* Ag5Cu4 (Fmm2): LDA density of states within about 0.2 eV of the Fermi level 0.260 states/eV per atom
* YTi₂Ir₂, thin (100)-oriented layer, approximately 8 Å thick, indexed in the ordered unit cell, with Rh on the outermost Ir sites: r2SCAN density of states within about 0.2 eV of the Fermi level 0.874 states/eV per atom, spin polarisation near the Fermi level 29.48 %, largest spin moment on one atom 0.696 μB
* Sr3Au2Ga4 (C2/m): HSE06 density of states within about 0.2 eV of the Fermi level 0.417 states/eV per atom
* VSn₂Se₆ (R3̄), freestanding sheet, 1 monolayer: r2SCAN (remark: not the ground state; doubtful) density of states within about 0.2 eV of the Fermi level 0.343 states/eV per atom
* In₂Te (P3̄m1): MGGAC density of states within about 0.2 eV of the Fermi level 0.305 states/eV per atom, mean Fermi velocity 7.503 10⁵ m/s
* Pd₄BiAs₃ (Imm2): r2SCAN density of states within about 0.2 eV of the Fermi level 0.415 states/eV per atom
* Cr₂GaC (R3̄m): r2SCAN density of states within about 0.2 eV of the Fermi level 0.888 states/eV per atom, mean Fermi velocity 1.733 10⁵ m/s, spin polarisation near the Fermi level 57.32 %, largest spin moment on one atom 1.918 μB
* CaAuIn (Pnma), (100) surface, 14.6 Å film: HSE12 density of states within about 0.2 eV of the Fermi level 0.370 states/eV per atom